Simulation summary

With r2SCAN meta-GGA, we obtain for CaIrIn2 [Pnma] a formation energy of -0.6 eV per atom.
Calculations on a Ge<sub>2</sub>InLa<sub>2</sub>(100) slab [P4/mbm, No. 127] with r2SCAN meta-GGA yield a work function of 3.5 eV.
With r²SCAN+rVV10, we obtain for pyrite-type MgSe2 [Pa-3] a formation energy of -1.0 eV per atom.
Calculations on AlNZr<sub>2</sub> MAX phase with r2SCAN meta-GGA yield a bulk modulus of 151 GPa.
With r²SCANh, we obtain for LiGdMg2Mo6O16 [P3m1] a volume of 11 Å³ per atom.
With r2SCAN meta-GGA, we obtain for C<sub>9</sub>Hf<sub>2</sub>KTa<sub>7</sub> [P4/mmm, No. 123] a shear modulus of 101 GPa and a Young's modulus of 258 GPa.
With r2SCAN meta-GGA, we obtain for Cr<sub>4</sub>MnO<sub>14</sub>Rb<sub>3</sub>Sb<sub>2</sub> [P-1, No. 2] a volume of 15 Å³ per atom.
With r2SCAN meta-GGA, we obtain for Ni<sub>2</sub>SbV [Cmcm, No. 63] a density of 7.48 g/cm³, an energy above competing phases of 142 meV/atom, a cohesive energy of 4.24 eV/atom and a states at Fermi level of 0.69 per eV per atom.
Calculations on a neutral Ca vacancy in NaCa12BiSn4Te18 [P4/mmm] with r2SCAN meta-GGA yield a change of the net moment by a vacancy of 0.00 μB.
With r²SCAN+rVV10, we obtain for N<sub>10</sub>Si<sub>3</sub>Sn<sub>2</sub>Zn<sub>5</sub> [I-4, No. 82] a net magnetic moment of 0.0 μB per atom.
Calculations on AsAuS<sub>2</sub>Sr<sub>4</sub> [I4/mmm, No. 139] with r2SCAN meta-GGA yield a density of 4.77 g/cm³, an energy above competing phases of 90 meV/atom and a cohesive energy of 4.13 eV/atom.
With DFT (PBEsol), we obtain for GaNi<sub>3</sub>Sc<sub>2</sub> [P6<sub>3</sub>/mmc, No. 194] a net magnetic moment of 0.0 μB per atom.
With r2SCAN meta-GGA, we obtain for an Y<sub>2</sub>Zn(210) slab [Pnma, No. 62] a work function of 3.5 eV.
With r2SCAN meta-GGA, we obtain for InS<sub>6</sub>Y<sub>3</sub> [Ia-3, No. 206] a bulk modulus of 69 GPa.
Calculations on an AsBa<sub>2</sub>CuRa<sub>2</sub>S<sub>3</sub>(11-28) slab [P6<sub>3</sub>/mmc, No. 194] with r2SCAN meta-GGA yield a surface energy of 0.6 J/m².
With r2SCAN meta-GGA, we obtain for Ba<sub>2</sub>MoO<sub>4</sub> [I4/mmm, No. 139] a net magnetic moment of 0.0 μB per atom.
With r2SCAN meta-GGA, we obtain for a C<sub>3</sub>Na<sub>2</sub>O<sub>6</sub>Ti<sub>6</sub>(001) slab [C2/m, No. 12] a work function of 1.7 eV.
With r2SCAN meta-GGA, we obtain for Zr [Cmcm, No. 63] a density of 6.52 g/cm³, an energy above competing phases of 24 meV/atom, a cohesive energy of 5.67 eV/atom and a states at Fermi level of 1.07 per eV per atom. Experiment gives Zr (P63/mmc) a density of 6.44 g/cm³ (298 K) and a cohesive energy of 6.31 eV per atom (sublimation energy).
With r2SCAN meta-GGA, we obtain for AlGa<sub>4</sub>La<sub>2</sub>LuO<sub>12</sub> [Ibca, No. 73] a density of 6.56 g/cm³, an energy above competing phases of 23 meV/atom and a cohesive energy of 5.96 eV/atom.
Calculations on RbScTe2O8 [P2/c] with HSE06 hybrid DFT yield a calculated band gap of 3.3 eV.
With r2SCAN meta-GGA, we obtain for KCa4P2Br3 [R-3m] a volume of 28 Å³ per atom.
With r²SCAN+rVV10, we obtain for NaCr4Tc(CO)20(C2HNF2)3(CN)F2 [P1, triclinic] a bulk modulus of 11 GPa.
Calculations on GaLaMg [P-62m, No. 189] with r2SCAN meta-GGA yield a bulk modulus of 53 GPa.
With r2SCAN meta-GGA, we obtain for Ge<sub>8</sub>Ir<sub>8</sub>K<sub>3</sub>NaZn<sub>4</sub> [P4mm, No. 99] a density of 8.81 g/cm³, an energy above competing phases of 28 meV/atom, a cohesive energy of 4.39 eV/atom and a states at Fermi level of 0.32 per eV per atom.